Crystal & Space group & Method & Result \\
\hline
CsPr2Ag3Te5 & Cmcm & r2SCAN+rVV10 shifted to the HSE06 gap & refractive index at 589 nm for light polarized along a 3.74; real part of the refractive index for E ∥ b at 589 nm 3.60; n (E ∥ c, λ = 589 nm) 3.84 \\
tetragonal K$_2$PdBr$_4$ & P4/mmm & r2SCAN+rVV10 shifted to the HSE06 gap & refractive index perpendicular to the c axis at 589 nm 2.00; n (E ∥ c, λ = 589 nm) 1.67 \\
trigonal MgSe$_2$O$_6$F$_2$ & P$\bar{3}$ & r2SCAN+rVV10 shifted to the HSE06 gap & refractive index perpendicular to the c axis at 589 nm 1.67; n (E ∥ c, λ = 589 nm) 1.55 \\
high-temperature monoclinic CrI$_3$ & - & r2SCAN+U+rVV10 shifted to the HSE06 gap & index of refraction at 589 nm almost perpendicular to the ab-plane 3.06; refractive index n at 3° from [100] (λ = 589 nm) 3.44; real part of the refractive index for E ∥ b at 589 nm 3.54 \\
tetragonal Eu$_2$DyNbO$_6$ & I4/m & r2SCAN shifted to the HSE06 gap & refractive index perpendicular to the c axis at 589 nm 2.92; n (E ∥ c, λ = 589 nm) 2.80 \\
C11H11FO2 & P21 & r2SCAN+rVV10 shifted to the HSE06 gap & real part of the refractive index for E ∥ b at 589 nm 1.68; refractive index n at 40° from [100] (λ = 589 nm) 1.69; refractive index n for 589 nm light polarised at 16° to the c axis 1.86 \\
monoclinic Na$_3$Ac$_2$BiS$_6$ & C2/m & r2SCAN shifted to the HSE06 gap with spin–orbit coupling & refractive index at 589 nm normal to the ab plane 2.51; refractive index at 589 nm for light polarized along a 2.68; real part of the refractive index for E ∥ b at 589 nm 2.68 \\
triclinic NiFe$_3$V$_2$(PO$_4$)$_6$ & P1 & r2SCAN+U shifted to the HSE06 gap & n(589 nm) at 47° from the b axis 1.95; refractive index n for 589 nm light polarised at 43° to the c axis 2.07; refractive index n at 24° from [100] (λ = 589 nm) 2.17 \\
triclinic C$_{13}$H$_{10}$F$_2$N$_2$O$_3$ & P$\bar{1}$ & r2SCAN+rVV10 shifted to the HSE06 gap & refractive index n at 13° from [100] (λ = 589 nm) 1.50; refractive index n for 589 nm light polarised at 8° to the c axis 1.89; n(589 nm, E nearly ⊥ ac) 1.92 \\
monoclinic Pt$_2$SnS$_6$ & C2/m & r2SCAN+rVV10 shifted to the HSE06 gap & refractive index n at 20° from [100] (λ = 589 nm) 3.33; refractive index n for 589 nm light polarised at 44° to the c axis 3.77; real part of the refractive index for E ∥ b at 589 nm 4.00 \\
monoclinic CsYCuBr$_5$ & C2/c & r2SCAN+rVV10 shifted to the HSE06 gap & refractive index n for 589 nm light polarised at 27° to the c axis 1.84; refractive index n at 48° from [100] (λ = 589 nm) 1.89; real part of the refractive index for E ∥ b at 589 nm 1.90 \\
monoclinic NaBaBO$_3$ & C2/m & r2SCAN shifted to the HSE06 gap & refractive index n for 589 nm light polarised at 30° to the c axis 1.70; refractive index n at 21° from [100] (λ = 589 nm) 1.74; real part of the refractive index for E ∥ b at 589 nm 1.74 \\
HfSiO4 & I41/amd & r2SCAN shifted to the HSE06 gap & refractive index perpendicular to the c axis at 589 nm 1.86; n (E ∥ c, λ = 589 nm) 1.92 \\
triclinic C$_6$H$_{18}$CoHgN$_4$S$_5$Sb$_2$ & P$\bar{1}$ & r2SCAN+rVV10 shifted to the HSE06 gap & refractive index n for 589 nm light polarised at 56° to the c axis 2.26; refractive index n for 589 nm light polarised at 34° to the c axis 2.29; refractive index n at 43° from [100] (λ = 589 nm) 2.56 \\
triclinic C$_{22}$H$_{15}$NOS & P$\bar{1}$ & r2SCAN+rVV10 shifted to the HSE06 gap & n(589 nm) at 41° from the b axis 1.69; refractive index n for 589 nm light polarised at 17° to the c axis 2.11; refractive index n at 33° from [100] (λ = 589 nm) 2.72 \\
RbTlPbBr6 & P312 & r2SCAN+rVV10 shifted to the HSE06 gap & refractive index perpendicular to the c axis at 589 nm 2.09; n (E ∥ c, λ = 589 nm) 2.04 \\